First-principles data

Ho2CF2 in P-3m1 | HSE06 hybrid DFT (remark: 4f levels left out) | calculated min. direct gap 2.11 eV
ordered Hg0.8Cd0.2Se in I-4m2, temperature: 300 | Boltzmann equation in the hybrid HSE06 | mean relative phonon linewidth at 300 K (BTE, HSE06) 5.19 %
nickel(II) metavanadate in C2/m | r2SCAN+U | G 41 GPa | modulus of elasticity in tension 101 GPa
Sr3ReN4 in Fmm2 | r2SCAN meta-GGA | mean atomic volume 17.2 A^3/atom